We ran DD-RSH-CAM on interstitial Cl in InAl3As4 (space group P-43m) (an ordered alloy) and found that its nearest-neighbour Cl–Al distance, charge state +1 is 2.22 Å and its nearest-neighbour Cl–Al distance, charge state -1 is 2.39 Å.
We ran r²SCAN on chlorine in an interstitial position in rhombohedral perovskite LaAlO₃ (remark: the guest may have taken a host atom's site) and found that its nearest-neighbour Cl–Al distance, charge state +1 is 2.21 Å and its nearest-neighbour Cl–Al distance, charge state -1 is 2.21 Å.